{"formula": "YbNiH3", "sg": "Pm-3m, cubic", "xc": "r²SCAN", "highest Γ-point phonon frequency without LO–TO splitting [cm^-1]": 1180, "minimum optical vibrational frequency [cm^-1]": 137, "in-phase vibration frequency of H and its periodic replicas [cm^-1]": 958}
{"formula": "CsInS2", "sg": "C2/c, monoclinic", "xc": "r²SCAN+rVV10", "highest Γ-point phonon frequency without LO–TO splitting [cm^-1]": 346, "frequency of the most intense Raman mode in the 120–400 cm⁻¹ range [cm^-1]": 319, "Raman efficiency of the most intense line between 120 and 400 cm⁻¹ [10⁻⁹ per cm and steradian]": 688.2, "total Raman efficiency S_tot in the 120–400 cm⁻¹ window without LO lines [10⁻⁹ per cm and steradian]": 1195.2, "integrated intensity of the strongest Raman peak between 120 and 400 cm⁻¹ relative to the whole spectrum [%]": 46}
{"formula": "KZn(CO3)F", "sg": "P-6c2, hexagonal", "xc": "r²SCAN", "highest Γ-point phonon frequency without LO–TO splitting [cm^-1]": 1451, "frequency of the most intense IR-active mode [cm^-1]": 1451, "strength of the most intense infrared absorption line normalised to the summed strength of all lines [%]": 74, "maximum IR mode intensity [km/mol per formula unit]": 2744, "volume-normalized sum of all IR mode intensities [km/mol per Å³]": 41.09}
{"formula": "Li7BaZn", "sg": "P4/mmm", "xc": "r²SCAN", "highest Γ-point phonon frequency without LO–TO splitting [cm^-1]": 361, "minimum optical vibrational frequency [cm^-1]": -16}
{"formula": "KSnBr2F", "sg": "Imm2", "xc": "r²SCAN+rVV10", "highest Γ-point phonon frequency without LO–TO splitting [cm^-1]": 230}
{"formula": "RbCd4Sb3", "sg": "P4/mmm", "xc": "r²SCAN+rVV10", "highest Γ-point phonon frequency without LO–TO splitting [cm^-1]": 154, "minimum optical vibrational frequency [cm^-1]": -16}
{"formula": "beta-NaFeO2-type LGSe", "xc": "r²SCAN", "highest Γ-point phonon frequency without LO–TO splitting [cm^-1]": 353, "frequency of the most intense Raman mode in the 120–400 cm⁻¹ range [cm^-1]": 165, "Raman efficiency of the most intense line between 120 and 400 cm⁻¹ [10⁻⁹ per cm and steradian]": 734.6, "total Raman efficiency S_tot in the 120–400 cm⁻¹ window without LO lines [10⁻⁹ per cm and steradian]": 993.8, "integrated intensity of the strongest Raman peak between 120 and 400 cm⁻¹ relative to the whole spectrum [%]": 46}
{"formula": "boron thiophosphate", "sg": "I222, orthorhombic", "xc": "r²SCAN+rVV10", "highest Γ-point phonon frequency without LO–TO splitting [cm^-1]": 732, "frequency of the most intense Raman mode in the 120–400 cm⁻¹ range [cm^-1]": 151, "Raman efficiency of the most intense line between 120 and 400 cm⁻¹ [10⁻⁹ per cm and steradian]": 351.7, "total Raman efficiency S_tot in the 120–400 cm⁻¹ window without LO lines [10⁻⁹ per cm and steradian]": 917.0, "integrated intensity of the strongest Raman peak between 120 and 400 cm⁻¹ relative to the whole spectrum [%]": 15}
{"formula": "platinum(II) bromide", "sg": "Pnnm, orthorhombic", "xc": "r²SCAN+rVV10", "highest Γ-point phonon frequency without LO–TO splitting [cm^-1]": 240, "strongest Raman mode frequency [cm^-1]": 216, "differential Raman cross-section per unit volume of the most intense peak above 50 cm⁻¹ [10⁻⁹ per cm and steradian]": 4014.6, "total Raman scattering efficiency above 50 cm⁻¹ (excluding LO modes) [10⁻⁹ per cm and steradian]": 7998.4, "Raman peak area ratio A_strongest/A_total for non-LO modes above 50 cm⁻¹ [%]": 50}
{"formula": "tantalum dihydride", "sg": "P63mc, hexagonal", "xc": "r²SCAN", "highest Γ-point phonon frequency without LO–TO splitting [cm^-1]": 1571, "minimum optical vibrational frequency [cm^-1]": 106, "local-mode frequency of hydrogen with the rest of the lattice clamped [cm^-1]": 1262}
{"formula": "K2NaGaH6", "sg": "Fm-3m, cubic", "xc": "r²SCAN", "highest Γ-point phonon frequency without LO–TO splitting [cm^-1]": 1551, "frequency of the most intense IR-active mode [cm^-1]": 650, "strength of the most intense infrared absorption line normalised to the summed strength of all lines [%]": 73, "maximum IR mode intensity [km/mol per formula unit]": 12223, "volume-normalized sum of all IR mode intensities [km/mol per Å³]": 128.07}
{"formula": "Li2CoIn", "sg": "I-4m2, tetragonal", "xc": "r²SCAN", "highest Γ-point phonon frequency without LO–TO splitting [cm^-1]": 404, "minimum optical vibrational frequency [cm^-1]": 151, "r.m.s. frequency √⟨ω²⟩ of the vibrational modes [cm^-1]": 257}